{"formula": "amorphous In-Zn oxide (In:Zn = 1:3)", "case": "O atom (bonded to 1 In and 3 Zn at 1.94 to 2.20 Å), defect-free, quenched sample 5", "xc": "HSE06 on r2SCAN geometries", "remark": "such values missed their lab check; a learned potential made the glass", "electric quadrupole coupling constant C_Q of the O-17 nucleus [MHz]": 2.49}
{"formula": "amorphous indium gallium zinc oxide with an atomic ratio of In:Ga:Zn = 1:3:6", "case": "O atom (bonded to 2 Ga and 1 Zn at 1.83 to 1.94 Å), sample 7, generated by quenching, no defect introduced", "xc": "HSE06 on r2SCAN geometries", "remark": "such values missed their lab check; a learned potential made the glass", "electric quadrupole coupling constant C_Q of the O-17 nucleus [MHz]": 5.84}
{"formula": "amorphous Ga-Zn oxide (Ga:Zn = 2:1)", "case": "O atom (bonded to 3 Ga; 2.85 Å from the defect) at interstitial H (charge +1; as a hydroxyl; nearest metals Zn at 2.3 Å, Ga at 2.4 Å, Zn at 2.5 Å, Ga at 2.7 Å and Ga at 3.2 Å)", "xc": "LAK on r2SCAN geometries", "remark": "such values missed their lab check; a learned potential made the glass; includes a lasting rearrangement of the glass", "electric quadrupole coupling constant C_Q of the O-17 nucleus [MHz]": 5.79}
{"formula": "amorphous indium gallium zinc oxide with an atomic ratio of In:Ga:Zn = 10:1:1", "case": "O atom (bonded to 3 In and 1 Zn; 3.45 Å from the defect) at an O vacancy holding one H (charge +1; as H on metal; the missing O was bonded to 2 In and 1 Ga; nearest metals In at 1.8 Å, In at 2.2 Å, Ga at 2.8 Å, In at 3.2 Å and In at 3.6 Å)", "xc": "r2SCAN meta-GGA", "remark": "such values missed their lab check; a learned potential made the glass", "electric quadrupole coupling constant C_Q of the O-17 nucleus [MHz]": -4.66, "quadrupolar asymmetry": 0.21}